Al$_2$MnSSe$_3$ (P1) | DFT-r2SCAN | occupation n_3d per Mn atom 5.3 | centroid of the occupied Mn 3d PDOS (E$_{VBM}$ = 0) -2.45 eV | occupation n_3p per Al atom 1.6 | occupation n_4p per Se atom 4.7 | centroid of the occupied Se 4p PDOS (E$_{VBM}$ = 0) -2.19 eV | occupation n_3p per S atom 4.8